Calculations on a bilayer of WSSe (S-W-Se from the bottom) on WSSe (Se-W-S from the bottom) midway between AbA BcB and AbA CaC stacking (under a vertical pressure of 8 GPa, sites lettered from the bottom, anions in capitals) with DFT-LDA (remark: not checked against measurements) yield an energy (enthalpy) relative to AbA BcB stacking of 67.63 meV per unit cell and an interlayer spacing between the facing atomic planes of 2.545 Å.